First-principles data

SnPd4As (space group Pnma)
functional: G0W0@r2SCAN
lifetime of electrons at 2 eV by G0W0: 8.9 fs
inelastic mean free path of electrons at 2 eV by G0W0: 4.4 nm
inelastic mean free path of electrons at 5 eV by G0W0: 1.7 nm
lifetime of holes at 2 eV by G0W0: 14.6 fs
inelastic mean free path of holes at 2 eV by G0W0: 1.7 nm

BaTiO3 (barium titanate) (space group Cmc21)
functional: r²SCAN
largest longitudinal piezoelectric stress coefficient: 4.21 C/m²
largest longitudinal piezoelectric strain coefficient: 24.5 pC/N
largest longitudinal piezoelectric voltage coefficient: 27.5 mV m/N
largest piezoelectric shear coefficient: 79.8 pC/N
hydrostatic piezoelectric coefficient: 9.8 pC/N
largest coupling of a longitudinal thickness vibration: 7.5 %

TaHfBaKO6 (space group F-43m)
functional: DD-RSH-CAM with spin-orbit coupling
calculated excess of the least direct gap over the band gap by DD-RSH-CAM: 0.00 eV

Ga2Ge2As (space group I41/amd), (101)-oriented surface
functional: r²SCAN
work function: 4.88 eV

hexagonal ditantalum nitride (space group P-31m), (10-10)-oriented surface
functional: r²SCAN
work function: 3.42 eV

hexagonal SrNiO3 (space group P63/mmc)
functional: r²SCAN
net moment: 0.00 μB per atom

Pt2La2O7 (space group Fd-3m), temperature: 300
functional: Boltzmann equation in PET-MAD, on a structure that the potential relaxed and DFT didn't
share of the lattice thermal conductivity that is tunnelling between modes at 300 K by the Boltzmann equation in a learned potential: 3.78 %
share of the heat-carrying phonons' scattering that is by four-phonon collisions at 300 K by the Boltzmann equation in a learned potential: 8.8 %
free path beyond which half of the heat is carried at 300 K by the Boltzmann equation in a learned potential: 176.1 nm
lattice thermal conductivity along a at 300 K by the Boltzmann equation in a learned potential: 14.26 W/(m K)
lattice thermal conductivity along b at 300 K by the Boltzmann equation in a learned potential: 14.26 W/(m K)
lattice thermal conductivity along c at 300 K by the Boltzmann equation in a learned potential: 14.26 W/(m K)

Ni6FeMn (space group Fm-3m)
functional: r²SCAN
volume: 11.0 Å³ per atom

CdGe4Si4S (space group R3m), temperature: 300
functional: r²SCAN
lattice thermal conductivity along c at 300 K by the Boltzmann equation in r2SCAN: 6.88 W/(m K)
rise in the lattice thermal conductivity in r2SCAN at 300 K with one isotope of each element: 19.2 %

rocksalt strontium polonide
functional: r2SCAN+rVV10
energy of formation: -1.76 eV per atom

RuZrSe (space group F-43m)
functional: a learned potential, on a structure that the potential relaxed and DFT didn't
volume by a learned potential, on a structure that it relaxed and DFT didn't: 18.40 Å³ per atom
formation energy by a learned potential, on a structure that it relaxed and DFT didn't: -0.710 eV per atom
energy above rivals by a learned potential, on a structure that it relaxed and DFT didn't: 347 meV per atom

Nd3Al5O12 (space group Ia-3d), start: r²SCAN
functional: GW (G0W0@r2SCAN)
remark: 4f levels left out
calculated band gap: 6.59 eV

TiCdCs2O4 (space group Pca21)
functional: r2SCAN+U
energy of formation: -2.27 eV per atom

Mg2Si5O12 (space group C222)
functional: r²SCAN
net moment: 0.00 μB per atom

Cu6Zn6Al (space group Fmm2), (100) surface
functional: r²SCAN
surface energy: 1.39 J/m²

NbTiC2 (space group I41/amd)
functional: r²SCAN
bulk modulus: 290 GPa

Al3Ca2O6 (space group I-43m)
functional: HSE
volume: 16.5 Å³ per atom

TaTi2Sb (space group P42/mmc)
functional: r²SCAN
volume: 18.0 Å³ per atom

AlCa3Sb3 (space group Pnma)
functional: r2SCAN+rVV10
lattice thermal conductivity along a at 300 K by the Boltzmann equation in r2SCAN: 1.76 W/(m K)
lattice thermal conductivity along b at 300 K by the Boltzmann equation in r2SCAN: 2.79 W/(m K)
lattice thermal conductivity along c at 300 K by the Boltzmann equation in r2SCAN: 1.17 W/(m K)
free path beyond which half of the heat is carried at 300 K by the Boltzmann equation in r2SCAN: 28.9 nm
mean lattice thermal conductivity with one isotope of each element at 300 K by the Boltzmann equation in r2SCAN: 1.92 W/(m K)
share of the heat-carrying phonons' scattering that is by four-phonon collisions at 300 K by the Boltzmann equation in r2SCAN: 5.2 %

CdSrOS (space group P63mc)
functional: r²SCAN
density: 4.77 g/cm³
energy above competing phases: -18 meV/atom
cohesive energy: 4.08 eV/atom

ZrCuTlS3 (space group Cmcm)
functional: HSE
calculated band gap: 1.55 eV

WRbSbO6 (space group Ima2), temperature: 300
functional: r²SCAN
lattice thermal conductivity along c at 300 K by the Boltzmann equation in r2SCAN: 1.71 W/(m K)

TiO (titanium monoxide) (space group P-6m2)
functional: r2SCAN+U
bulk modulus: 249 GPa

V2Nb (space group Fd-3m), spin-orbit: if heavy
functional: anisotropic Eliashberg theory in r2SCAN
superconducting temperature by anisotropic Eliashberg theory in r2SCAN, with any correction for spin-orbit coupling: 14.5 K

Cd2Mg6SeS7 (space group P3m1), (11-20)-oriented surface
functional: r²SCAN
ionization potential: 6.01 eV

Bi4SnSr4 (space group P-43n), temperature: 300
functional: r2SCAN+rVV10
lattice thermal conductivity in its best direction at 300 K by the Boltzmann equation in r2SCAN: 0.57 W/(m K)
mean lattice thermal conductivity with one isotope of each element at 300 K by the Boltzmann equation in r2SCAN: 0.57 W/(m K)
share of the heat-carrying phonons' scattering that is by four-phonon collisions at 300 K by the Boltzmann equation in r2SCAN: 5.8 %
free path beyond which half of the heat is carried at 300 K by the Boltzmann equation in r2SCAN: 50.9 nm
lattice thermal conductivity along a at 300 K by the Boltzmann equation in r2SCAN: 0.57 W/(m K)
lattice thermal conductivity along b at 300 K by the Boltzmann equation in r2SCAN: 0.57 W/(m K)

Ag3BiO3 (space group R3c), (10-14) surface
functional: r2SCAN+rVV10
surface energy: 0.79 J/m²

Mg2Si5N8 (space group Cc)
functional: r²SCAN
volume: 11.2 Å³ per atom

Bi2Y3Ca3Te4 (space group P-3m1), (01-14)-oriented surface
functional: r2SCAN+rVV10
surface energy: 0.55 J/m²

BaYAlTiO6 (space group Cm), (112) surface
functional: r²SCAN
surface energy: 1.28 J/m²

Re2WSi5 (space group P4/mmm)
functional: r²SCAN
volume: 13.1 Å³ per atom

AlGa2SrLiN4 (space group P42/m)
functional: r2SCAN+rVV10
bulk modulus: 134 GPa